Computed values

CdGaON in Pmc2$_{1}$ was studied in r2SCAN, where its calculated band-gap energy equals 0.00 eV.

PrAuSn in P6$_{3}$mc was studied in r2SCAN, where its mass density equals 9.92 g cm⁻³, its energy relative to competing phases equals 14 meV/atom and its density of states at the Fermi level equals 0.15 per eV per atom.

Cd2FeSbO6 in R3 was studied in r2SCAN (remark: without scattering by spins), where its r2SCAN-BTE κ$_{l}$ ∥ a at 300 K equals 6.17 W/(m K), its b-axis lattice thermal conductivity at 300 K from the Boltzmann transport equation with r2SCAN equals 6.17 W/(m K), its lattice contribution to the c-axis thermal conductivity at 300 K from Boltzmann transport theory at the r2SCAN level equals 5.35 W/(m K), its isotopically pure average lattice thermal conductivity at 300 K (r2SCAN, BTE) equals 5.95 W/(m K) and its largest principal value of the r2SCAN BTE lattice thermal conductivity tensor at 300 K equals 6.17 W/(m K).

BaTi$_{4}$Se$_{8}$ in R$\bar{3}$m was studied in r2SCAN+rVV10, where its bulk modulus B equals 36 GPa.

Ge$_{5}$Te$_{6}$ in C2/m was studied in r2SCAN with spin-orbit coupling, where its r2SCAN+SOC band gap equals 0.00 eV.

Within r2SCAN+rVV10, Zn5SeS4 in I-4m2 is found to have a mass density of 4.45 g cm⁻³, an energy relative to competing phases of 6 meV/atom and an energy of cohesion of 3.28 eV per atom.

Pt$_{2}$MnSi in Cmcm was studied in r2SCAN, where its atomic volume equals 14.9 Å³/atom.

Within r2SCAN, a (010)-oriented surface of NbWMo in Fmm2 is found to have a surface energy σ of 2.95 J m-2.

Within r2SCAN, HfNbInC in P-3m1 is found to have a mass density of 9.91 g cm⁻³, an energy relative to competing phases of 14 meV/atom and a density of states at the Fermi level of 0.25 per eV per atom.

Within r2SCAN+rVV10, AgGaTe2 in Ibam is found to have a magnetic moment per atom of 0.00 μB per atom.

RbH$_{3}$P$_{2}$O$_{6}$ in P$\bar{1}$ (element: P, hole: whole) was studied in r2SCAN, with a whole hole, where its P K-edge energy at the first inflection point (full core hole) equals 2149.8 eV, its position of the first P K-edge XANES peak (full core hole) equals 2150.5 eV, its full-core-hole (FCH) P 1s photoabsorption cross section at the lowest-energy peak equals 0.560 Mb and its position of the phosphorus K-edge absorption maximum in the full core-hole (FCH) approximation equals 2150.5 eV.

Within phonons at Γ and the response to a field (r2SCAN), ScIn3S6 in R3 is found to have a static relative permittivity supplied to AMSET of 19.8 and an effective POP energy of 38 meV.

Within r2SCAN, from the optical spectrum, PtGaGe in Pnma is found to have an intraband plasma frequency of 6.15 eV.

IrMnBr6 in R-3 (temperature: 300) was studied in Boltzmann equation in r2SCAN (remark: without scattering by electrons or spins), where its orientationally averaged κ$_{lat}$ at 300 K from r2SCAN equals 1.37 W/(m K), its lowest principal lattice thermal conductivity at 300 K from the phonon Boltzmann equation with r2SCAN force constants equals 1.25 W/(m K) and its κ$_{L}$ anisotropy (max/min) at 300 K from the r²SCAN phonon BTE equals 1.29.

Within Boltzmann equation in r2SCAN, Nd$_{3}$AuO in Cmcm (remark: without scattering by electrons; metallic, and in good metals electrons carry most of the heat; the lattice part leaves out scattering by electrons, so may be too high) is found to have a κ$_{L}$ anisotropy (max/min) at 300 K from the r²SCAN phonon BTE of 1.95, a lowest principal lattice thermal conductivity at 300 K from the phonon Boltzmann equation with r2SCAN force constants of 1.25 W/(m K) and an orientationally averaged κ$_{lat}$ at 300 K from r2SCAN of 1.7 W/(m K).

Within r2SCAN, a (101)-oriented surface of ScMn$_{4}$Ga$_{4}$Al$_{4}$ in I4/mmm is found to have a surface energy σ of 1.43 J m-2.

LaPd$_{2}$Al$_{2}$ in P4/nmm was studied in r2SCAN, where its spectral width of the hyperbolic region equals 0.00 eV, its C* (CIE L*C*h) equals 10, its L* equals 82, its a* equals -1, its CIELAB yellow-blue coordinate b* equals 10 and its minimum plasma frequency over polarization directions equals 2.76 eV.

Sb2S in P-3m1 was studied in r2SCAN+D4, where its magnetic moment per atom equals 0.00 μB per atom.

KSbO3 in R-3 was studied in optB86b-vdW, where its magnetic moment per atom equals 0.00 μB per atom.

Within r2SCAN+U, Li$_{3}$CrV$_{2}$O$_{6}$ in C2/m is found to have an enthalpy of formation of -2.46 eV per atom.

Within the bands' velocities (r2SCAN, with PBEsol's spin-orbit correction), Sr$_{2}$LuPt$_{7}$P$_{3}$ in I$\bar{4}$m2 is found to have a r²SCAN intraband plasma frequency with spin-orbit coupling correction, if any of 2.30 eV.

AgInGeSe$_{4}$ in I$\bar{4}$ was studied in r2SCAN, where its atomic volume equals 26.7 Å³/atom.

Within PBEsol, Ni3Sn in P63/mmc is found to have a bulk modulus B of 191 GPa.

Within r2SCAN, Mo$_{5}$Ge$_{3}$ in I4/mcm is found to have an atomic volume of 15.0 Å³/atom.